First-principles data

## AgNi2Se3 in #164
r2SCAN meta-GGA results
principal EFG component Vzz at the Ag site: -2.81 ×10²¹ V/m²
electric field gradient asymmetry η at the silver nucleus: 0.00
principal EFG component Vzz at the Se site: 8.98 ×10²¹ V/m²
electric field gradient asymmetry η at the selenium nucleus: 0.97

## TiTaRh in #63
r2SCAN meta-GGA results
average volume of titanium atoms by Bader partitioning: 10.0 Å3
average volume of tantalum atoms by Bader partitioning: 17.0 Å3
average volume of rhodium atoms by Bader partitioning: 20.6 Å3